Calculated properties

Crystal  Symmetry  Case  Method  Result
m-ZrO2  -  Ir-on-Zr substitution (IrZr), charge 0, spin 1/2, about C1 symmetry, nucleus: O with 3 Zr at 2.08 to 2.15 Å, 2.77 Å from the atom with the most spin  PBEsol on HSE06 geometries  isotropic ¹⁷O hyperfine coupling a -14.7 MHz; axial ¹⁷O hyperfine coupling b (A∥ = a + 2b) -7.58 MHz; quadrupole coupling eQVzz/h of ¹⁷O 1.02 MHz; net spin on the atom (in its Voronoi cell) 0.053 electrons
alpha-Al2O3  R-3c, #167  Ru-on-Al substitution (RuAl), charge +2, spin 3/2, about C3 symmetry, nucleus: O with 1 Ru at 1.89 Å and 3 Al at 1.91 to 2.06 Å, 1.89 Å from the atom with the most spin, mean of 3 alike  DD-PBE0 on HSE06 geometries  isotropic ¹⁷O hyperfine coupling a -5.83 MHz; axial ¹⁷O hyperfine coupling b (A∥ = a + 2b) 5.68 MHz; quadrupole coupling eQVzz/h of ¹⁷O -3.81 MHz; net spin on the atom (in its Voronoi cell) 0.174 electrons
HfZrO4  Pc  Sc on Hf's site next to a vacancy of O, polar orthorhombic phase, Hf and Zr in alternate (001) planes, charge +2, spin 1/2, on the O site with 2 Hf and 1 Zr at a mean 2.11 Å, about C1 symmetry, nucleus: O with 2 Zr at 2.17 to 2.27 Å and 1 Sc at 2.24 Å, with the most spin  HSE  isotropic ¹⁷O hyperfine coupling a -47.8 MHz; axial ¹⁷O hyperfine coupling b (A∥ = a + 2b) -121 MHz; quadrupole coupling eQVzz/h of ¹⁷O -13.7 MHz; field-gradient asymmetry η 0.07; net spin on the atom (in its Voronoi cell) 0.808 electrons; net s spin on the atom (in its PAW sphere) 0.012 electrons
monoclinic HfO2  P21/c  Lu on Hf's site next to W on Hf's site, charge 0, spin 1/2, about C1 symmetry, nucleus: O with 1 W at 1.96 Å, 1 Hf at 2.04 Å and 1 Lu at 2.17 Å, 1.96 Å from the atom with the most spin  PBEsol on HSE06 geometries  isotropic ¹⁷O hyperfine coupling a 1.85 MHz; axial ¹⁷O hyperfine coupling b (A∥ = a + 2b) -3.86 MHz; quadrupole coupling eQVzz/h of ¹⁷O -2.61 MHz; net spin on the atom (in its Voronoi cell) 0.031 electrons